r²SCAN+SOC gives a P dopant on an O site (P_{O}) in alpha-beryllium oxide (6.25% P doping) a total magnetization of the cell of 1 μ_B, a largest single-site spin moment (m_max) of 0.355 μ_B and a max. abs. orbital moment on a single atom of 0.000 μ_B.

r²SCAN+rVV10 predicts that Co substituting for Ru in RuTlF6 (space group R-3) (1 in 4) (remark: doubtful: the run may have ended in a false, metastable or unconverged electronic or spin state) has a total magnetization of the cell of 13 μ_B and a largest single-site spin moment (m_max) of 3.181 μ_B.

DFT-r2SCAN gives a N dopant on a S site (N_{S}) in BaIn2S2Se2 (space group Cccm) (1/8 substitution) a total magnetization of the cell of 1 μ_B and a largest single-site spin moment (m_max) of 0.766 μ_B.

mBEEF predicts that a K dopant on a Ba site (K_{Ba}) in Ba2LaFeO6 (space group Fm-3m) (1/8 substitution) (remark: not the ground state) has a total magnetization of the cell of 13 μ_B and a largest single-site spin moment (m_max) of 2.501 μ_B.

DFT-PBEsol predicts that Fe substituting for Al (site 2 of 2) in CaAl4O7 (space group C2/c) (1 in 16) has a total magnetization of the cell of 5 μ_B and a largest single-site spin moment (m_max) of 3.658 μ_B.

DFT-PBEsol gives a Se dopant on a Cl site (Se_{Cl}) (site 2 of 2) in Ag4Cl3Br (space group I-42m) (1/12 substitution) (remark: doubtful) a total magnetization of the cell of 0.333 μ_B and a largest single-site spin moment (m_max) of 0.083 μ_B.

HISS predicts that a neutral missing Ga atom (V_{Ga}) (site 4 of 5) in In2Ga5Sb7 (space group R3m) (42-atom supercell) (remark: doubtful) has a total magnetization of the cell of 0.500 μ_B and a largest single-site spin moment (m_max) of 0.098 μ_B.

PBEsol+SOC predicts that a neutral Ti vacancy in Ba3ZrTi2O9 (space group P-3m1) (30-atom cell) has a total magnetization of the cell of 3.996 μ_B, a largest single-site spin moment (m_max) of 0.592 μ_B and a max. abs. orbital moment on a single atom of 0.003 μ_B.

DFT-r2SCAN gives a neutral missing In atom (V_{In}) (site 2 of 4) in In2SeS (space group P6_3mc) (48-atom supercell) (remark: doubtful) a total magnetization of the cell of 1 μ_B and a largest single-site spin moment (m_max) of 0.237 μ_B.

r²SCAN+D3(BJ) gives a Te dopant on a Ga site (Te_{Ga}) in wurtzite gallium arsenide (1/18 substitution) a total magnetization of the cell of 1 μ_B and a largest single-site spin moment (m_max) of 0.245 μ_B.

PBEsol+SOC predicts that Fe substituting for Al in WAlO4 (space group C2/m) (1 in 8) has a total magnetization of the cell of 1.008 μ_B, a largest single-site spin moment (m_max) of 1.009 μ_B and a max. abs. orbital moment on a single atom of 0.127 μ_B.

DFT-r2SCAN gives a neutral missing Ba atom (V_{Ba}) in BaYF5 (space group P4/mmm) (28-atom supercell) a total magnetization of the cell of 1.924 μ_B and a largest single-site spin moment (m_max) of 0.319 μ_B.

HSE06+D3(BJ) predicts that a Po dopant on a Te site (Po_{Te}) in VTeSe4 (space group C2/m) (1/6 substitution) has a total magnetization of the cell of 6.272 μ_B and a largest single-site spin moment (m_max) of 1.724 μ_B.

DFT-r2SCAN predicts that a neutral Zn vacancy (site 1 of 2) in MgZn6O7 (space group R3) (28-atom cell) has a total magnetization of the cell of 2 μ_B and a largest single-site spin moment (m_max) of 0.299 μ_B.

AM05 gives a Sc dopant on a Sr site (Sc_{Sr}) in tetragonal double perovskite strontium zinc tungstate (1/6 substitution) a total magnetization of the cell of 0.997 μ_B and a largest single-site spin moment (m_max) of 0.247 μ_B.

SCAN gives a neutral missing Al atom (V_{Al}) in huntite-type YbAl3B4O12 (40-atom supercell) (remark: 4f moments left out) a total magnetization of the cell of 3 μ_B and a largest single-site spin moment (m_max) of 0.457 μ_B.

PBEsol+U predicts that a neutral missing O atom (V_{O}) (site 3 of 3) in Fe2P2O7 (ferrous pyrophosphate) (space group C2/m) (33-atom supercell) has a total magnetization of the cell of 24 μ_B and a largest single-site spin moment (m_max) of 3.769 μ_B.

r²SCAN+D3(BJ) predicts that a Pb dopant on a Na site (Pb_{Na}) (site 1 of 2) in KNa2LaCl6 (space group R3) (1/6 substitution) has a total magnetization of the cell of 1 μ_B and a largest single-site spin moment (m_max) of 0.294 μ_B.

DFT-PBEsol gives a C dopant on an O site (C_{O}) (site 1 of 2) in scandium aluminate perovskite (8.33% C doping) a total magnetization of the cell of 2 μ_B.

r²SCAN+D4 gives P substituting for S (site 2 of 2) in In5GaSe4S2 (space group P3m1) (1 in 6) a total magnetization of the cell of 1 μ_B and a largest single-site spin moment (m_max) of 0.323 μ_B.

DFT-PBEsol predicts that a neutral missing Mg atom (V_{Mg}) in MgCdZnSe3 (space group P3m1) (54-atom supercell) (remark: doubtful: the moment doesn't fit the electron count, so bands are partly filled on this k-mesh) has a total magnetization of the cell of 1.349 μ_B and a largest single-site spin moment (m_max) of 0.236 μ_B.

DFT-PBEsol gives a Cl dopant on an O site (Cl_{O}) (5-fold site) in Na2AuCoO4 (space group Amm2) (1/16 substitution) (remark: not the ground state) a total magnetization of the cell of 9 μ_B and a largest single-site spin moment (m_max) of 2.355 μ_B.

DFT-PBEsol gives a Zn dopant on an Al site (Zn_{Al}) in BiAlB2O6 (space group C2) (1/4 substitution) a total magnetization of the cell of 1 μ_B and a largest single-site spin moment (m_max) of 0.169 μ_B.

DFT-r2SCAN gives a Hf dopant on an Y site (Hf_{Y}) in tetragonal YLF (1/4 substitution) a total magnetization of the cell of 1 μ_B and a largest single-site spin moment (m_max) of 0.487 μ_B.